Relaxed structures from a DFT study of the aqueous cleavage of the Si-O bond of Si(OSiH3)(CH3)2-OSiH3 (a cluster model of a low-k organosilicate) by HF with H3PO4; 3 further explicit waters, its parts already together

They can include metastable forms and fragments. Learned potentials proposed many of the starting structures.

The reactants' complex (2 C, 1 F, 22 H, 9 O, 1 P and 3 Si atoms, singlet), relaxed in B3LYP-D4 in a continuum of water:
38
pbc="F F F"
C 2.196 1.682 -0.278
Si 1.247 1.08 1.184
C 2.026 1.463 2.816
O -0.29 1.693 1.121
Si -1.62 1.778 2.11
O 1.035 -0.58 1.063
Si 1.989 -1.921 1.317
F 1.647 -1.332 -2.356
O -1.674 -2.868 -1.61
P -1.678 -1.347 -1.267
O -3.145 -0.937 -1.542
O -1.468 -1.176 0.287
O -0.646 -0.56 -2.03
O -1.04 2.193 -1.624
O -3.652 1.541 -1.563
O 0.656 -3.902 -1.965
H 2.296 2.779 -0.25
H 3.207 1.244 -0.276
H 1.699 1.399 -1.218
H 3.029 1.009 2.887
H 2.137 2.552 2.941
H 1.416 1.077 3.65
H -1.666 0.594 2.999
H -1.535 3.008 2.932
H -2.822 1.829 1.254
H 1.211 -3.095 0.872
H 3.243 -1.798 0.539
H 2.309 -2.033 2.759
H -0.764 2.219 -0.687
H -0.753 -3.306 -1.724
H 0.717 -0.989 -2.214
H -0.534 -0.975 0.567
H -0.8 1.28 -1.895
H -2.729 1.918 -1.597
H -3.374 0.08 -1.544
H -4.07 1.797 -2.4
H 0.995 -4.294 -1.145
H 1.206 -3.104 -2.112

The products' complex (2 C, 1 F, 22 H, 9 O, 1 P and 3 Si atoms, singlet), relaxed in B3LYP-D4 in a continuum of water:
38
pbc="F F F"
C -0.452 0.878 -2.687
Si -1.21 1.318 -1.068
C -2.438 2.692 -1.065
O 0.006 1.63 0.022
Si 0.265 2.61 1.351
O -0.486 -0.56 2.378
Si -2.107 -0.541 2.703
F -1.97 -0.013 -0.506
O 0.695 -1.722 0.296
P 2.123 -1.342 0.06
O 2.876 -2.204 -0.993
O 3.035 -1.484 1.318
O 2.228 0.152 -0.452
O 2.002 -0.484 3.45
O 1.576 -2.543 -3.169
O -0.762 -2.692 -1.812
H 0.074 1.749 -3.108
H 0.271 0.057 -2.573
H -1.23 0.563 -3.401
H -1.962 3.632 -1.387
H -3.265 2.468 -1.758
H -2.862 2.842 -0.058
H -0.906 2.575 2.252
H 0.483 3.997 0.876
H 1.477 2.109 2.028
H -2.772 -1.726 2.108
H -2.757 0.691 2.197
H -2.243 -0.574 4.179
H 2.276 0.441 3.553
H -0.141 -0.972 1.541
H 1.045 -0.443 3.198
H 2.655 -1.071 2.181
H 1.78 -3.389 -3.596
H 2.385 -2.346 -1.89
H 0.652 -2.636 -2.812
H 1.415 0.699 -0.295
H -1.435 -2.037 -2.048
H -0.321 -2.323 -1.01

An intermediate (2 C, 1 F, 22 H, 9 O, 1 P and 3 Si atoms, singlet), relaxed in B3LYP-D4 in a continuum of water:
38
pbc="F F F"
C -1.709 0.66 -1.523
Si 0.16 0.733 -1.494
C 1.148 1.635 -2.804
O 1.027 -0.148 -0.294
Si 2.199 -1.305 -0.53
O 0.169 2.17 -0.317
Si 1.388 3.217 0.059
F 0.229 -0.828 -2.465
O -1.461 1.891 1.554
P -1.301 0.546 2.315
O -2.308 -0.49 1.954
O 0.191 0.073 2.141
O -1.455 0.859 3.855
O 0.607 -2.792 2.36
O -1.57 -2.739 0.974
O -1.229 -2.835 -1.548
H -2.071 -0.071 -0.784
H -2.058 0.322 -2.511
H -2.172 1.63 -1.294
H 1.123 1.115 -3.771
H 2.206 1.718 -2.5
H 0.767 2.658 -2.945
H 3.017 -1.31 0.706
H 1.63 -2.655 -0.73
H 3.058 -0.941 -1.68
H 1.451 4.337 -0.913
H 1.116 3.771 1.409
H 2.705 2.532 0.073
H -0.903 1.585 4.195
H -0.805 2.047 0.742
H -1.913 -1.831 1.29
H 0.536 0.015 1.182
H 0.498 -3.255 3.206
H 0.614 -1.841 2.584
H -1.413 -2.731 -0.049
H -0.685 -2.862 1.468
H -2.09 -2.792 -1.993
H -0.699 -2.087 -1.923
